At the hybrid DFT (HSE06) level, a vacancy of B next to interstitial H in BN (F-43m) (charge 0, spin 1, about C3v symmetry, nucleus: B with 4 N at 1.51 to 1.58 Å, 1.51 Å from the atom with the most spin, mean of 3 alike) (remark: in a test radical the isotropic part was over 25% off the all-electron value) shows an isotropic hyperfine parameter a for ¹¹B of -8.39 MHz and an axial part b of the boron-11 hyperfine tensor (where A∥ = a + 2b) of 1.08 MHz.